Simulation summary

CsHSb2MoO9 (P21/c), on the lattice of CsHP2MoO9 by DD-r2SCANH+SOC → calculated minimum direct band gap 4.887 eV